DFT results

Formula; Case; Method; Remark; Result
OH/H-terminated Si0.5Ge0.5(100) (OH on Si and H on Ge of each dimer, alternating sides along the row); O atom (bonded to 2 Si of the surface) of reacted N2O (split into N2 (with no bond to the surface) and O (on Si)), θ = 0.82 nm⁻²; r²SCAN ΔSCF on r²SCAN+rVV10 geometries; "one random arrangement of the alloy; other products may be lower"; core-level O 1s binding energy (from the vacuum level of the adsorbate-free surface, calibrated to one measured line) 535.65 eV
clean α-Al2O3(0001) surface; O atom (bonded to C and Ti) of intact adsorbed Ti(OMe)4, θ = 0.73 nm⁻²; PBEsol ΔSCF on r²SCAN+rVV10 geometries; its lab check passed, but had no case like this; "core-level O 1s binding energy (from the vacuum level of the adsorbate-free surface, calibrated to one measured line) 536.56 eV; core-level O 1s binding-energy shift (relative to the substrate's own line) 1.10 eV"
hydroxylated monoclinic HfO2(-111), with 2.3 terminal OH and 2.3 bridging OH per nm²; "surface O atom (bonded to 2 Hf, and to S of the adsorbate; 0.9 Å below the adsorbate-free surface's top heavy atom) beside adsorbed atomic S, coverage 0.76 per nm²"; r²SCAN ΔSCF on r²SCAN+rVV10 geometries; "its lab check passed, but had no case like this; a bond of the surface opens"; "core-level O 1s binding energy (from the vacuum level of the adsorbate-free surface, calibrated to one measured line) 536.74 eV; core-level O 1s binding-energy shift (relative to the substrate's own line) 1.54 eV; initial-state part of the O 1s shift (relative to the substrate's own line) 1.38 eV; final-state (screening) part of the O 1s shift (relative to the substrate's own line) 0.16 eV"
β-Si3N4(0001) with 6.0 OH and 6.0 NH per nm²; "surface O atom (bonded to Si, and to Al of the adsorbate; accepting 2 H bonds from N; 0.1 Å below the adsorbate-free surface's top heavy atom) beside intact adsorbed AlCl3, coverage 0.67 per nm²"; PBEsol ΔSCF on r²SCAN+rVV10 geometries; "its lab check passed, but had no case like this; the surface is metastable, as it has a lower form; a bond of the surface opens"; core-level O 1s binding energy (from the vacuum level of the adsorbate-free surface, calibrated to one measured line) 536.93 eV
clean Cu2O(111); "surface O atom (bonded to 3 Cu, and to Hf of the adsorbate; 0.1 Å above the adsorbate-free surface's top heavy atom) beside reacted Hf(MeCp)2Me(OMe) (split into C13H17HfO (on O) and CH3 (on Cu)), θ = 0.81 nm⁻²"; r²SCAN ΔSCF on r²SCAN+rVV10 geometries; "its lab check passed, but had no case like this; another termination may be more stable; the surface is metastable, as it has a lower form; includes a rearrangement of the slab; other products may be lower"; "core-level O 1s binding energy (from the vacuum level of the adsorbate-free surface, calibrated to one measured line) 536.10 eV; core-level O 1s binding-energy shift (relative to the substrate's own line) 0.36 eV; initial-state part of the O 1s shift (relative to the substrate's own line) 0.11 eV; final-state (screening) part of the O 1s shift (relative to the substrate's own line) 0.25 eV"
F-covered α-cristobalite SiO2(101) (F coverage = 4.9 nm⁻²); O atom (bonded to C and Al, and to Si of the surface) of intact adsorbed AlMe2(OiPr), θ = 0.61 nm⁻²; r²SCAN ΔSCF on r²SCAN+rVV10 geometries; its lab check passed, but had no case like this; "core-level O 1s binding energy (from the vacuum level of the adsorbate-free surface, calibrated to one measured line) 539.55 eV; core-level O 1s binding-energy shift (relative to the substrate's own line) 0.57 eV; initial-state part of the O 1s shift (relative to the substrate's own line) 0.76 eV; final-state (screening) part of the O 1s shift (relative to the substrate's own line) -0.19 eV"
(010)-oriented β-Ga2O3 with a hydroxylated surface (terminal OH: 5.8 × 10¹⁴ cm⁻², bridging OH: 5.8 × 10¹⁴ cm⁻²); "surface O atom (bonded to H, and to O of the adsorbate; 0.2 Å above the adsorbate-free surface's top heavy atom) beside reacted atomic O (turned into HO2 (with OH from the slab, on Ga)), θ = 0.73 nm⁻²"; PBEsol ΔSCF on r²SCAN+rVV10 geometries; "its lab check passed, but had no case like this; other products may be lower; less sure, as electrons probably drifted into a level that the hole pulls down"; "core-level O 1s binding energy (from the vacuum level of the adsorbate-free surface, calibrated to one measured line) 538.83 eV; core-level O 1s binding-energy shift (relative to the substrate's own line) 3.06 eV"
hydroxylated hexagonal La2O3(0001) with a surface OH concentration of 10.0 × 10¹⁴ cm⁻²; "surface O atom (bonded to H and 2 La, and to Ti of the adsorbate; 0.1 Å above the adsorbate-free surface's top heavy atom) beside the adsorbed product of the step O-H* + Ti(NMe2)4 → O-Ti(NMe2)3* + HNMe2, θ = 0.83 nm⁻²"; HSE06 ΔSCF on r²SCAN+rVV10 geometries; "its lab check passed, but had no case like this; one of several forms of this termination; the surface is metastable, as it has a lower form; the product may have lower forms; a little less sure, as it converged slowly"; core-level O 1s binding energy (from the vacuum level of the adsorbate-free surface, calibrated to one measured line) 534.55 eV
bare TiO2 anatase (101) surface; "O atom (in C3H7O; bonded to C, and to Ti of the surface) of the adsorbed product of the step Ti(OiPr)4 → Ti(OiPr)3* + OiPr*, θ = 0.86 nm⁻²"; PBEsol ΔSCF on r²SCAN+rVV10 geometries; "its lab check passed, but had no case like this; the product may have lower forms"; "core-level O 1s binding energy (from the vacuum level of the adsorbate-free surface, calibrated to one measured line) 536.46 eV; core-level O 1s binding-energy shift (relative to the substrate's own line) 0.79 eV"